According to HSE06, BaCu2Al in C2/m (remark: doubtful) has a DOS within ~0.4 eV of EF of 0.508 states/eV per atom.
At the MS-PBEl level, a substitutional Mg impurity at the Ge site (Mg_Ge) in A15 Mo₃Ge in Pm3̄n (site fraction 1/8) (remark: doubtful: it includes the strain energy of another functional's geometry) shows an energy of substitution of 1.5 eV.